Computed values

Task: estimate the HSE06 hybrid DFT result for a (311)-oriented surface of barium hexaboride (BaB6) (Pm-3m, #221) (3.8 Å film) (remark: doubtful: it includes the strain energy of another functional's geometry).
Answer: surface energy 2.03 J m-2

Q: What does r2SCAN meta-GGA give for the (100) surface of CdSe (P42/mnm) (11.1 Å film)?
A: The surface energy is 0.24 J m-2.

Q: What does HSE06 hybrid DFT give for CaPt2AlSi (100) (P4/nmm, #129) (12.4 Å film) (remark: doubtful: it includes the strain energy of another functional's geometry)?
A: The surface energy is 1.11 J m-2.

Q: What does TM give for ZrCoGe (001) (P4/nmm, #129) (6.4 Å film) (remark: doubtful: it includes the strain energy of another functional's geometry)?
A: The surface energy is 1.68 J m-2.

Q: What does HSE06 hybrid DFT give for SrPdZnGe2 (100) (I-4m2, #119) (8.5 Å film) (remark: doubtful: it includes the strain energy of another functional's geometry)?
A: The surface energy is 0.98 J m-2.

Task: estimate the GGA-PBEsol result for RbK4CuSb2 (10-10) (R-3m, #166) (8.5 Å film).
Answer: surface energy 0.36 J m-2

Task: estimate the DFT-LDA result for the (110) surface of CaPtAs (Pmc21) (3.9 Å film) (remark: doubtful: it includes the strain energy of another functional's geometry).
Answer: surface energy 0.89 J m-2

Q: What does optB88-vdW give for the (010) surface of RhCu5Al6 (Cmmm) (18.9 Å film) (remark: doubtful: it includes the strain energy of another functional's geometry)?
A: The surface energy is 1.00 J m-2.

Task: estimate the r2SCAN meta-GGA result for BaNiO2 (100) (Cmcm, #63) (14.1 Å film).
Answer: surface energy 1.31 J m-2

Task: estimate the BEEF-vdW result for Rb2PoCl6 (101) (I4/m, #87) (11.9 Å film) (remark: doubtful: it includes the strain energy of another functional's geometry).
Answer: surface energy 0.12 J m-2

Q: What does r2SCAN meta-GGA give for AuIn2SnBi (11-20) (P3m1, #156) (6.8 Å film)?
A: The surface energy is 0.49 J m-2.

Q: What does GGA-PBEsol give for Ba2AuSe (001) (Cmcm, #63) (11.8 Å film)?
A: The surface energy is 0.60 J m-2.